Computed values

At the r2SCAN+rVV10 level, I6Li2Se in C2/m shows a calculated bandgap energy of 0.96 eV.
At the HSE06 level, Bi4CdSe7 in P-3m1 shows a calculated bandgap energy of 0.70 eV.
According to r²SCAN, Be2La3Mg2Si4 in Pmmm has a calculated bandgap energy of 0.00 eV.
At the HSE06 level, RbN4Cl in P-4m2 shows a calculated bandgap energy of 5.13 eV.
According to HSE06, IrNaTe2 in R-3m has a calculated bandgap energy of 1.24 eV.
According to HSE06, GeAsP in Pmc21 has a calculated bandgap energy of 2.04 eV.
At the HSE06 level, HfS2Se in P21/m shows a calculated bandgap energy of 1.29 eV.
At the r²SCAN level, C4CaN4Se4Zn in P-1 shows a calculated bandgap energy of 3.61 eV.
At the DD-r2SCANH with spin-orbit coupling level, Ca2MgO6W in P21/c shows a calculated bandgap energy of 5.79 eV.
According to r²SCAN, N3Na in P6/mmm has a calculated bandgap energy of 0.00 eV.
At the r2SCAN+rVV10 level, OsSb2Te in P21/c shows a calculated bandgap energy of 0.52 eV.
According to HSE06, GeO2 in P-31m has a calculated bandgap energy of 3.21 eV. Experiment gives GeO2 (rutile, P42/mnm) a band gap of 4.68 eV.